{"compound": "HfW2O8", "space_group": "P-3m1", "method": "r2SCAN+D3(BJ)", "calculated band gap [eV]": 4.16}
{"compound": "orthorhombic cadmium silicon arsenide (CdSiAs2)", "space_group": "No. 31", "method": "sX-LDA", "calculated band gap [eV]": 0.00, "measured": "CdSiAs2 (chalcopyrite, I-42d): band gap 1.55 eV"}
{"compound": "C6H4ClNO", "space_group": "P21", "system": "at 0.5 GPa", "method": "r2SCAN+D3(BJ)", "longest distance from H to its first shell of neighbours [Å]": 1.082}
{"compound": "CsSrH3", "space_group": "Pm-3m", "method": "GGA-PBEsol", "mean electron mass [m_e]": 0.44}
{"compound": "trigonal WHfS2Te2", "space_group": "No. 164", "system": "lattice parameters set to WMoS2Te2 values", "method": "HSE06+D3(BJ)", "density of states within about 0.4 eV of the Fermi level [states/eV per atom]": 0.404}
{"compound": "trigonal SrInAlF6 (strontium indium aluminum fluoride)", "space_group": "No. 149", "method": "MS2", "calculated band gap [eV]": 4.08}
{"compound": "Cd2MgS3", "space_group": "Cc", "method": "GGA-PBEsol", "density [g/cm³]": 3.983, "mean distance to the nearest neighbour [Å]": 2.470, "lattice constant a [Å]": 7.063, "lattice constant b [Å]": 12.23, "lattice constant c [Å]": 7.074, "β of the conventional cell [°]": 109.5}
{"compound": "tetragonal intermetallic Zr4MoGa", "space_group": "No. 124", "method": "GGA-PBEsol", "remark": "without LO-TO splitting", "top optical phonon [cm-1]": 226}
{"compound": "orthorhombic intermetallic Cr3Fe", "space_group": "No. 63", "system": "biaxial ε∥ = -0.8%, (001) plane", "method": "r²SCAN", "volume [Å³/atom]": 11.2}
{"compound": "tetragonal Ba2SrSn2O7 (barium strontium tin oxide)", "space_group": "No. 139", "system": "pressure: 5 GPa", "method": "MS-PBEl", "mean electron mass [m_e]": 0.37}
{"compound": "monoclinic C10Br8N2", "space_group": "No. 14", "method": "HSE06+D3(BJ)", "calculated band gap [eV]": 3.37}
{"compound": "tetragonal KAgH3 (potassium silver hydride)", "space_group": "No. 139", "method": "r²SCAN", "density [g/cm³]": 3.678, "mean distance to the nearest neighbour [Å]": 1.933, "lattice constant a [Å]": 5.591, "lattice constant c [Å]": 8.666}